DFT results

SrMnN2 (P2_1, #4) | DFT-r2SCAN (remark: not an altermagnet) | transport spin polarization for the optimal current direction: 0.00 % | maximal altermagnetic spin-splitting energy: 0.00 eV | mean altermagnetic spin-splitting energy ⟨ΔE⟩: 0.000 eV
marcasite-type FeSe2 (Pnnm) | DFT-PBEsol | calculated density: 7.45 g/cm^3 | E_compound − E_competing phases: -136 meV per atom; vs experimental value: density 7.134 g/cm³ (ferroselite, 298 K, X-ray cell volume)
RbAgSnBi2 (I4/mmm, #139) | DFT-r2SCAN | net magnetic moment μ: 0.00 μB per atom
Sr3Al2P4 (C2/c, #15) | DFT-r2SCAN | net magnetic moment μ: 0.00 μB per atom